DFT results

Formula	Space group	Case	Method	Density of states within about 0.2 eV of the Fermi level [states/eV per atom]	Spin polarisation near the Fermi level [%]	Largest spin moment on one atom [μB]
TbNiSb2	P4/nmm	(100)-oriented surface, 6.4 Å thick film	PBEsol	2.322	-68.43	5.846